formula  space group  theory  remark  ΔH_mix relative to Y3In3Al2N8 (Cm) and Y3In3Ga2N8 (Cm) [meV atom⁻¹]
Y3In3AlGaN8  Cm  SevenNet-0+D3(BJ) (machine-learned potential)  doubtful: the cell and its end members may not have kept one structure  -7.178